ZrN [P6$_3$/mmc] | DFT (PBEsol) | density of states within about 0.2 eV of the Fermi energy: 0.262 states/eV per atom
CoPt, film with its surfaces parallel to the (11$\bar{2}$0) planes, approximately 8 Å thick, {110} in cubic notation | vdW-DF-cx | density of states within about 0.2 eV of the Fermi energy: 1.267 states/eV per atom | spin polarisation of the electronic states near the Fermi level: -64.47 % | maximum local spin moment: 1.983 μ_B
WC-type VC | DFT (PBEsol) (remark: doubtful) | density of states within about 0.2 eV of the Fermi energy: 0.880 states/eV per atom
(101)-oriented C16 Zr$_2$Fe surface, d$_{slab}$ = 6.3 Å | DFT-LDA | density of states within about 0.2 eV of the Fermi energy: 1.343 states/eV per atom